Calculated properties

Crystal	Symmetry	Functional	Average electron effective mass [m0]
rhombohedral MgGa2SiO6	#146	HLE17	0.37